Simulation summary

Task: estimate the HSE result for Al on Ga's site with added H near the interface of amorphous SiO2 on amorphous InGaZnO4 (2.6 Å into the amorphous InGaZnO4 from interface 1) (remark: one site in one model).
Answer: total spin moment in charge state +1 0.00 μ_B

Q: What does HSE give for a near-interface H_i at the Al0.25Ga0.75N(0001)/Al2O3 interface (1.2 Å into the amorphous Al2O3 from interface 1, the Ga face, (0001), of Al0.25Ga0.75N against Al2O3, bonded to 1 O at charge +1, bonded to 1 Al at charge -1) (remark: one site in one model; the H stays a proton, with its electrons on the stack's own atoms)?
A: The total spin moment in charge state 0 is 1 μ_B, the length of the shortest bond formed by the H atom, with O, charge state 0 is 0.965 angstrom, the Q(H) from IAO analysis, charge state 0 is 0.39 e and the maximum Hirshfeld spin moment on a single atom (Ga), charge state 0 is 0.42 μ_B.

Q: What does HSE give for S-substitutional Ge in freestanding ML 1T-SnS2 (remark: the same atoms are lower as another defect; such sites, shapes and spins missed their lab check)?
A: The net spin magnetic moment (q = 0) is 0.0 μ_B, the shortest Ge–S interatomic distance at charge 0 is 2.37 angstrom, the h_Ge above the outer atomic plane (q = 0) is 0.89 angstrom, the q_Bader(Ge), charge state 0 is 0.68 e, the net spin magnetic moment (q = -1) is 1 μ_B and the shortest Ge–Sn interatomic distance at charge -1 is 2.64 angstrom.

Task: estimate the HSE result for near-interface O interstitial in SiO2/Si(110) (7.9 Å into the Si from interface 1, bonded to 2 Si at charge 0) (remark: one site in one model).
Answer: total spin moment in charge state 0 0.00 μ_B, length of the shortest bond formed by the O atom, with Si, charge state 0 1.615 angstrom and Q(O) from IAO analysis, charge state 0 -0.92 e

Q: What does HSE give for a near-interface O vacancy with 2 N substituted for 2 O beside it, for amorphous Al2O3 on amorphous In3GaZn2O8 (0.4 Å into the amorphous In3GaZn2O8 from interface 1) (remark: one site in one model)?
A: The total spin moment in charge state 0 is 0.00 μ_B.

Task: estimate the HSE result for an O vacancy near the interface of Al2O3 on 4H-SiC(0001) (0.5 Å into the amorphous Al2O3 from interface 2, the C face, (000-1), of 4H-SiC against Al2O3, at a site bonded to 1 Al + 1 C) (remark: one site in one model).
Answer: total spin moment in charge state +1 1 μ_B, shortest C-Al internuclear distance across the vacancy with the defect in charge state +1 4.07 angstrom and maximum Hirshfeld spin moment on a single atom (C), charge state +1 0.59 μ_B

Q: What does HSE give for V_O + H near the interface of a-Al2O3 on a-InGaZn4O7 (2.2 Å into the amorphous InGaZn4O7 from interface 1) (remark: one site in one model; the passivant doesn't stay bonded at the defect; its depth differs with its charge)?
A: The total spin moment in charge state +3 is 0.00 μ_B, the length of the shortest bond formed by the H atom, with O, charge state +3 is 0.963 angstrom and the Q(H) from IAO analysis, charge state +3 is 0.40 e.

Task: estimate the HSE result for an N vacancy near the interface of pseudomorphic Al0.25Ga0.75N on GaN(0001) (4.2 Å into the GaN from interface 1, the Ga face, (0001), of GaN against Al0.25Ga0.75N, at a site bonded to 4 Ga) (remark: one site in one model).
Answer: total spin moment in charge state -1 0.00 μ_B and shortest distance between Ga atoms on opposite sides of the vacancy, charge state -1 2.67 angstrom

Task: estimate the HSE result for O-vacancy defect near the interface of an amorphous Al2O3 film on amorphous InGa3Zn2O8 (1.1 Å into the amorphous InGa3Zn2O8 from interface 1, at a site bonded to 2 Ga + 1 In) (remark: one site in one model).
Answer: total spin moment in charge state +2 0.00 μ_B and shortest distance between Ga atoms on opposite sides of the vacancy, charge state +2 3.66 angstrom

Task: estimate the HSE result for near-interface W_Ga plus H in an a-Al2O3/a-InGaZnO4 stack (0.5 Å into the amorphous InGaZnO4 from interface 1) (remark: one site in one model).
Answer: total spin moment in charge state +2 0.00 μ_B

Task: estimate the HSE06+D3(BJ) result for a Mo vacancy near the interface of h-BN on monolayer MoS2 (3.1 Å into the monolayer MoS2 from interface 2, at a site bonded to 6 S) (remark: one site in one model; a broken-symmetry spin state).
Answer: total spin moment in charge state 0 0.00 μ_B, shortest distance between S atoms on opposite sides of the vacancy, charge state 0 2.05 angstrom and maximum Hirshfeld spin moment on a single atom (Mo), charge state 0 0.54 μ_B

Task: estimate the HSE result for Si on Ga's site in free-standing monolayer GaSe (remark: such sites, shapes and spins missed their lab check).
Answer: net spin magnetic moment (q = -1) 0.0 μ_B, shortest Si–Ga interatomic distance at charge -1 2.37 angstrom and q_Bader(Si), charge state -1 0.62 e

Task: estimate the HSE result for carbon atom replacing selenium in a free-standing 2H-MoSe2 monolayer (remark: such sites, shapes and spins missed their lab check).
Answer: net spin magnetic moment (q = -1) 1 μ_B, shortest C–Mo interatomic distance at charge -1 2.02 angstrom, q_Bader(C), charge state -1 -0.98 e, net spin magnetic moment (q = -2) 0.0 μ_B, shortest C–Mo interatomic distance at charge -2 1.99 angstrom and q_Bader(C), charge state -2 -1.04 e

Task: estimate the HSE result for interstitial vanadium inside the layer in free-standing monolayer 2H-MoTe2 (remark: may be a broken-symmetry spin state; such sites, shapes and spins missed their lab check).
Answer: net spin magnetic moment (q = -2) 1 μ_B

Q: What does HSE give for the Sn vacancy (V_Sn) in a free-standing puckered SnS monolayer (remark: such sites, shapes and spins missed their lab check)?
A: The net spin magnetic moment (q = +2) is 0.0 μ_B, the net spin magnetic moment (q = +1) is 1 μ_B, the net spin magnetic moment (q = 0) is 0.0 μ_B, the net spin magnetic moment (q = -1) is 1 μ_B and the net spin magnetic moment (q = -2) is 0.0 μ_B.

Q: What does HSE give for a Si vacancy near the interface of pseudomorphic Si0.75Ge0.25 on Si(001) (3.4 Å into the Si0.75Ge0.25 from interface 1, at a site bonded to 4 Si) (remark: one site in one model)?
A: The total spin moment in charge state 0 is 0.00 μ_B and the shortest distance between Si atoms on opposite sides of the vacancy, charge state 0 is 2.83 angstrom.